First-principles data

4H-carborundum [P6<sub>3</sub>mc], interstitial W (W<sub>i</sub>), net spin 0 μB at charge +2 and 1 μB at charge +1
functional: DFT-r2SCAN
remark: such values missed their lab check
emission FWHM at 0 K for electron capture in charge state +2: 0.28 eV
emission FWHM at 0 K for hole capture in charge state +1: 0.29 eV

α-quartz silicon(IV) oxide, Ga–H complex (Ga<sub>Si</sub>–H<sub>i</sub>), charge 0, atom: O with 1 Si at 1.59 Å and 1 Ga at 1.77 Å, 1.8 Å from the defect
functional: DFT-r2SCAN
ground-state q<sub>Bader</sub>(O): -1.48 e
defect-induced change in the Bader charge on oxygen: 0.15 e

As2Se3 [C2/m], H on Se's site, on the 4i site with 3 As neighbours at a mean 2.64 Å, with the pure elements as reservoirs
functional: DFT-HSE06
remark: not checked against measurements
midgap formation energy: 0.57 eV
most stable charge state with the Fermi level at midgap: 1 e
E<sub>f</sub>(q = +1, E<sub>F</sub> = E<sub>VBM</sub>): 0.06 eV
E<sub>f</sub>(q = -1, E<sub>F</sub> = E<sub>VBM</sub>): 1.18 eV

amorphous HfO<sub>2</sub> with 6.7×10¹⁴ OH/cm², reaction O-H* + HfCl4 → O-HfCl3* + HCl at a full inhibitor layer of ethanol (bound by EtOH + OH* → C2H5O* + H2O; 5.9 per nm²), less one molecule per cell,, 1.19 nm² cell
functional: rev-vdW-DF2//r²SCAN+rVV10
remark: not checked against measurements; one patch of a glass that a learned potential made
saddle-point energy relative to the isolated reactants: 0.64 eV
activation barrier relative to the adsorbed state: 1.16 eV
inhibitor-induced shift in transition-state energy (inhibited minus uninhibited surface, each at its best site): 1.96 eV
E(adsorbed products) − E(separated reactants): 0.59 eV
reaction energy including product desorption, relative to the separated reactants: 0.72 eV

gas-phase reaction NbMe5 + H2O → NbMe4(OH) + CH4
functional: transition-state theory on ωB97M-V//PBE0-D3(BJ)
remark: not checked against measurements; the barrier from the reactants' complex may be much higher
common logarithm of the pseudo-unimolecular rate constant in s⁻¹ at 200 °C with the co-reactant at 100 Pa: -0.2
common logarithm of the pseudo-unimolecular rate constant in s⁻¹ at 300 °C with the co-reactant at 100 Pa: 0.2
common logarithm of the pseudo-unimolecular rate constant in s⁻¹ at 400 °C with the co-reactant at 100 Pa: 0.5

rock-salt ZnO doped with 50 at.% Cd (cation basis), stress-free, one quasi-random Zn24Cd24O48 cell
functional: HSE06 on r²SCAN+rVV10 geometries
remark: this method missed its lab check; an electronic state is unsure
calculated band gap (counting any defect levels): 1.42 eV

solid Ti(C9H15N2)(C5H4tBu)Cl2 (C9H15N2 has SMILES CC(C)c1cc(C(C)C)[n-]n1), molecular crystal, space group C2/c, 4 formula units per primitive cell
functional: PBE0-D4//rev-vdW-DF2
remark: the same calculation in rev-vdW-DF2 missed its lab check on differences between like compounds
magnitude of the static lattice energy (vibrations neglected): 118.9 kJ mol⁻¹
ΔH<sub>sub</sub>(298 K) estimated as ΔE<sub>static</sub> − 2RT: 114.0 kJ mol⁻¹
D4 vdW part of the vibrationless sublimation energy: 127.9 kJ mol⁻¹

amorphous Ta2O5 with 4.7 OH per nm², reaction O-H* + Ru(EtCp)2 → O-Ru(EtCp)* + EtCpH (Ru(EtCp)2 = bis(ethylcyclopentadienyl)ruthenium) at a full inhibitor layer of butanethiol (bound by BuSH + OH* → C4H9S* + H2O; 3.1 per nm²), 1.27 nm² cell
functional: optB88-vdW//r²SCAN+rVV10
remark: not checked against measurements; from a constrained structure, not a true saddle; one patch of a glass that a learned potential made; the slab has a lower form
saddle-point energy relative to the isolated reactants: 0.36 eV
activation barrier relative to the adsorbed state: 1.43 eV
inhibitor-induced shift in transition-state energy (inhibited minus uninhibited surface, each at its best site): 0.52 eV

bare Ru(0001), reaction BuNH2 → C4H10N* + H* (by N-H scission; BuNH2 = butylamine), 1.01 nm² cell
functional: r²SCAN+rVV10
N–H separation at the saddle point for the bond that breaks: 1.57 Å
lower bound on the imaginary frequency along the reaction coordinate at the transition state: 1199 cm^-1

TiSi<sub>2</sub> (titanium disilicide) [Fddd], Co incorporated on the Ti sublattice (CoTi), with a the shortest axis and c the longest
functional: DFT-r2SCAN
remark: not checked against measurements
formation energy relative to the most stable Co site in the extreme Ti-rich limit, where a native defect has zero formation energy: 1.44 eV
formation energy relative to the most stable Co site in the extreme Si-rich limit, where a native defect has zero formation energy: 0.00 eV
formation energy relative to the most stable Co site, at the midpoint of the chemical potential range: 0.00 eV

first transition state for Si-O bond cleavage by HF with H<sub>3</sub>O⁺ in the SiO<sub>2</sub> cluster model Si(OSiH<sub>3</sub>)<sub>3</sub>-OSiH<sub>3</sub> in water, 3 further explicit waters, etchant at 1 mol/L, its parts already together, associative path; at this point: Si-F forms and 2 H transfers
functional: ωB97M-V/SMD//B3LYP-D4
Wiberg bond order (WBO) of the silicon–oxygen bond to the leaving group: 0.57
intrinsic atomic orbital partial charge on the central silicon atom: 1.89 e
leaving-oxygen IAO charge: -0.98 e
WBI(Si–F, forming): 0.23

reaction Rh(acac)(CO)2(g) + 2 Al(CH3)2Cl(g) → RhAl(s) + Al(CH3)Cl2(g) + CH3CCC(CH3)O(g) + C2H2(g) + 3 CO(g) + 4 H2(g), acac: acetylacetonate
functional: r²SCAN+rVV10//rev-vdW-DF2
remark: this method missed its lab check, putting depositions too far uphill
E<sub>elec</sub>(products) − E<sub>elec</sub>(reactants): 7.14 eV
reaction Gibbs energy at 200 °C with all gaseous species at partial pressures of 1 bar: 1.79 eV
reaction Gibbs energy at 300 °C with all gaseous species at partial pressures of 1 bar: 0.88 eV
reaction Gibbs energy at 400 °C with all gaseous species at partial pressures of 1 bar: -0.04 eV

low-density amorphous InGaZnO<sub>4</sub> (4.75 g/cm³), O atom (neighbours Ga at 1.85 Å (which has 4 O), Zn at 1.94 Å (4 O), In at 2.17 Å (5 O), In at 2.31 Å (5 O)), defect-free, quenched sample 4, 1 eV broadening, energy scale calibrated to ZnO's measured peak
functional: r²SCAN with a full core hole
remark: not checked against measurements; a learned potential made the glass
O K-edge absorption cross section at the 1st of 2 peaks: 1.04 Mb
absolute height of the 2nd of 2 peaks in the oxygen K-edge absorption spectrum: 1.22 Mb

amorphous Si<sub>3</sub>N<sub>4</sub> film surface with NH<sub>2</sub> and NH site densities of 4.3 and 4.3 nm⁻², respectively, reaction [C5H7O2]* + Hf(MeCp)2Me(OMe) → Me* + [C5H7O2]Hf(MeCp)2(OMe) (Hf(MeCp)2Me(OMe) = methoxo(methyl)bis(methylcyclopentadienyl)hafnium) at a full inhibitor layer of acetylacetone (enol) (bound by Hacac + NH2* → C5H7O2* + NH3; 3.4 per nm²), 1.16 nm² cell, gas at 10 Pa
functional: transition-state theory on optB88-vdW//r²SCAN+rVV10
remark: not checked against measurements; from a constrained structure, not a true saddle; its edge-sharing tetrahedra may be unusually reactive; one patch of a glass that a learned potential made; the slab has a lower form; with estimated vibrations
Arrhenius activation energy at 250 °C, relative to the adsorbed state: 5.91 eV
lg(k/s⁻¹) for the reaction starting from the adsorbed state, 250 °C: -47.1
log10 γ (γ = reaction probability per collision) at 250 °C: -57.2

bare Cu(111) versus methylated amorphous SiO2 (a model of SiOCH), with 2.8 Si-CH3 and 1.4 OH per nm², initial uptake of TaCl5 after the inhibitor butanethiol (100 Pa; a layer with a one-molecule gap in each cell wherever it stays), precursor at 10 Pa
functional: transition-state theory on r²SCAN+rVV10 (no better than guessing on published processes)
remark: this method missed its lab check on sticking probabilities; first steps on ideal surfaces, not a film's selectivity; one patch of a glass that a learned potential made; the limits are for a further step that takes 1 s or no time; the slab may have a lower form; this approach missed its lab check on selectivity
lower bound on log10(r<sub>uptake</sub> on Cu(111) / r<sub>uptake</sub> on SiOCH) at 250 °C: -18.0
upper bound of log_10(r_Cu(111)/r_SiOCH), r = uptake rate, at 250 °C: -5.6

Cl-for-Sc substitution at the coincidence-type interphase boundary between (111)-oriented Al<sub>3</sub>Sc and (0001)-oriented Ru, one solute atom per 0.87 nm², matched at 3:13 surface cells, rotated by 16.1°, Ru strained by 2.7% and 2.7%
functional: DFT-r2SCAN
remark: this method missed its lab check; an idealized interface, with no sites tried inside the Ru; the conductor would break within itself first
Rice-Wang embrittlement energy per solute atom, signed negative for embrittlers and positive for cohesion enhancers, solute ending up on the Al<sub>3</sub>Sc fracture surface: -2.00 eV
segregation-induced change in W<sub>sep</sub> per unit area (solute staying on the Al<sub>3</sub>Sc fracture surface): -0.37 J m-2

bare W(110), WCl5 adsorbed on a full inhibitor layer of aniline (bound by aniline → C6H6N* + ½ H2; 2.0 per nm²), 1.48 nm² cell
functional: rev-vdW-DF2//r²SCAN+rVV10
remark: not checked against measurements; the inhibitors move aside, over an unknown barrier
adsorption energy for molecular (undissociated) adsorption, negative if favorable: -4.13 eV

Si DB backed by three C atoms near the 4H-SiC(0001)/Al<sub>2</sub>O<sub>3</sub> interface, 0.9 Å into the 4H-SiC from interface 1, the Si face, (0001), of 4H-SiC against Al2O3, total charge 0, reaction: Si• + H2 → Si-H + H
functional: DFT-HSE06
remark: one path at one site in one model; the end was held apart, and is no minimum; this method missed its lab check
final-state energy on the reaction path, measured from the unreacted neutral dangling bond and isolated H<sub>2</sub>: 1.18 eV

tetragonal HfO<sub>2</sub>:La,P (P42/nmc, 9.38% La and 9.38% P relative to all cations), stress-free, one quasi-random Hf26La3P3O64 cell
functional: DFT-PBEsol
remark: not checked against measurements; the tetragonal cell is distorted, and is tetragonal only on average
tr(ε<sub>∞</sub>)/3: 4.89

the reaction cyclo[C(CH2CH3)(SiH)CHCHCHCH]* → (EtCp)* + SiH* on Si-terminated IrSi(011) (axes b < a < c)
functional: rev-vdW-DF2
remark: not checked against measurements
reaction energy for separately adsorbed reactants and products: 0.19 eV

first transition state (TS1) for breaking the Si-N bond of the Si3N4 model cluster Si(NH<sub>2</sub>)<sub>3</sub>-NHSiH<sub>3</sub> with HCl in water, 3 further explicit waters, etchant at 1 mol/L, its parts already together, associative path; at this point: Si-Cl forms
functional: B3LYP-D4/C-PCM
Si–N_LG distance (LG: leaving group): 1.899 Å
abs(ν<sub>imag</sub>): 102 cm^-1
Si···Cl distance for the bond being formed: 2.746 Å
forming bond–leaving group bond angle: 179 °

F at the coincidence interface of Cu(111) with Ru(0001), one solute atom per 0.72 nm², matched at 13:12 surface cells, rotated by 16.1°, Ru strained by -2.7% and -2.7%
functional: RPBE
remark: the same calculation in r2SCAN missed its lab check; an idealized interface, with no sites tried inside the Ru; the conductor would break within itself first
Rice-Wang embrittlement energy per solute atom, signed negative for embrittlers and positive for cohesion enhancers, solute ending up on the Ru fracture surface: -1.83 eV

hydroxylated monoclinic ZrO<sub>2</sub> (-111) surface with a bridging OH density of 4.5 nm⁻², reaction OH* + BuPO3H2 → O2P(OH)Bu* + H2O (BuPO3H2 = butylphosphonic acid), 1.33 nm² cell, gas at 10 Pa
functional: transition-state theory on r²SCAN+rVV10
remark: not checked against measurements; an upper limit; with estimated vibrations
Arrhenius-form activation energy for release of the gaseous product from the surface at 250 °C: 1.39 eV
log10 A (s⁻¹) for desorption of the gaseous product at 250 °C: 16.4
log10 k in s⁻¹ for the product desorption step at 250 °C: 2.9

amorphous MoO3 with 4.1 OH per nm² (a model of molybdenum's native oxide), reaction MoCl5 → MoCl4* + Cl* at a full inhibitor layer of butanethiol (bound by BuSH + OH* → C4H9S* + H2O; 4.1 per nm²), less one molecule per cell,, 1.46 nm² cell
functional: HSE06-D3(BJ)//r²SCAN+rVV10
remark: not checked against measurements; a product has no bond to the surface, and might desorb; a surface atom is drawn up, over an unknown barrier; its electronic state is in doubt; may be too low, as electrons probably enter the slab's coarsely sampled conduction band; one patch of a glass that a learned potential made
E(adsorbed products) − E(separated reactants): -1.26 eV